Computed values

formula & system & functional & remark & q$_{Bader}$(attacked Ta) [e] & net Bader charge on the departing O [e] & net Bader charge on the reacting molecule's F [e] & Bader effective charge of the H atom that undergoes transfer [e] \\
\hline
Ta$_{2}$O$_{5}$ (amorphous) & reaction Ta-O + HF → Ta-F + H-O of one molecule with one Ta-O bond, encounter complex before reaction at one 2.01 Å bond selected for a low-lying TS, attacked Ta centre with 5 O ligands, departing O linked to 3 Ta at 100° and 141° to that bond & r2SCAN+rVV10 & a learned potential made the glass & 2.97 & -1.25 & -0.80 & 0.75 \\